DFT results

[r2SCAN+rVV10] Cu₂ZrTe₃ (C2/m, No. 12): ⟨q_Bader⟩(Cu) = 0.11 e, ⟨q_Bader⟩(Zr) = 1.71 e, ⟨q_Bader⟩(Te) = -0.64 e
[r²SCAN] Yb₃Co₂H₁₂ (P3̄m1, No. 164): ⟨q_Bader⟩(Yb) = 1.60 e, ⟨q_Bader⟩(Co) = 0.30 e, ⟨q_Bader⟩(H) = -0.45 e
[r2SCAN+rVV10] KGdSiSe₄ (P2₁, No. 4): ⟨q_Bader⟩(K) = 0.84 e, ⟨q_Bader⟩(Gd) = 1.88 e, ⟨q_Bader⟩(Si) = 2.27 e, ⟨q_Bader⟩(Se) = -1.25 e
[r²SCAN] YZn₅ (P6₃/mmc, No. 194): ⟨q_Bader⟩(Y) = 1.61 e, ⟨q_Bader⟩(Zn) = -0.32 e
[r²SCAN] MgV₂Pd₈ (C2/m, No. 12): ⟨q_Bader⟩(Mg) = 1.61 e, ⟨q_Bader⟩(V) = 1.21 e, ⟨q_Bader⟩(Pd) = -0.50 e
[r2SCAN+rVV10] CsLaVSe₄ (P2₁/m, No. 11): ⟨q_Bader⟩(Cs) = 0.82 e, ⟨q_Bader⟩(La) = 1.85 e, ⟨q_Bader⟩(V) = 1.39 e, ⟨q_Bader⟩(Se) = -1.01 e
[r2SCAN+rVV10] CaY₅Sb₆ (C2/m, No. 12): ⟨q_Bader⟩(Ca) = 1.40 e, ⟨q_Bader⟩(Y) = 1.74 e, ⟨q_Bader⟩(Sb) = -1.68 e
[r²SCAN] MnRh₂Cu (P4/mmm, No. 123): ⟨q_Bader⟩(Mn) = 0.85 e, ⟨q_Bader⟩(Rh) = -0.46 e, ⟨q_Bader⟩(Cu) = 0.08 e